At the GGA-PBE level, GaBP2 in R3m, no. 160 (under +1.6% of biaxial strain in the (0001) plane ({111} on the underlying cubic axes)) shows an a-axis lattice constant of 3.602 angstrom and a c-axis lattice parameter of 17.64 angstrom.